PET-OMAD-S (machine-learned potential) gives magnesium tin nitride in P3m1 an elastic modulus C44 of 49.82 GPa.
CHGNet 0.3.0 (machine-learned potential) predicts that Zn5CoO6 in P3m1 has a mean atomic volume of 12.4 Å³ per atom.
MACE-MPA-0 (machine-learned potential) predicts that NbTiBa2S6 in P-3m1 has a ΔE_f of -1.56 eV/atom.
HSE06 hybrid DFT gives cubic SrTiO3 in Pm-3m (-4.5% biaxial strain in the (111) plane, other dimensions held) a computed E_g^dir of 3.661 eV. Measurements on unstrained SrTiO3 (Pm-3m) find a smallest direct gap of 3.74 eV (photoelectrolysis quantum efficiency).
HSE06@PBE predicts that In4ZnCdO8 in F-43m (+1.5% [001] uniaxial strain, lateral dimensions fixed) has a computed energy gap of 2.50 eV.
GW (G₀W₀@PBE) gives wurtzite gallium nitride in P6_3mc (+2.4% (11-20) biaxial strain, out-of-plane dimension fixed) a computed E_g^dir of 2.308 eV. Measurements on unstrained GaN (P63mc) find a band gap of 3.44 eV (direct).
DFT (PBE) predicts that Pt3Ir5Mo7W in Pm (uniaxially strained by +2% along [001]) has a DOS within ~0.4 eV of E_F of 0.605 states/eV per atom.
MACE-MPA-0 (machine-learned potential) gives Zr2SrBaO6 in P4/mmm (uniaxially strained by +0.8% along [100]) a strain-induced change in total energy of 0.776 meV/atom and an applied uniaxial stress (σ > 0 for tension) of 2.036 GPa.
r2SCAN meta-GGA gives NaSb2 in Fd-3m a compression modulus of 39 GPa.
DFT (PBE) predicts that Sn2PbMg2S5 in I4/mmm (+2% biaxial strain parallel to (001)) has a strain-induced change in total energy of 6.771 meV/atom and a mean biaxial stress (tension positive) of 2.299 GPa.
DFT (PBEsol) predicts that Cr2FeCoO6 in R3 (+0.5% biaxial strain in the (11-20) plane) has a length of lattice vector a of 4.910 Å, a unit-cell parameter c of 13.53 Å, a crystal density of 5.580 g/cm3, a mean distance to the closest neighbouring atom of 1.917 Å, a shortest Co–neighbor distance in the first coordination shell of 1.945 Å and a maximum distance from Co to its first-shell neighbors of 2.004 Å.
DFT (PBE) predicts that ScGa2BP4 in Pm (at 4 GPa) has an electron effective mass of 0.51 m₀.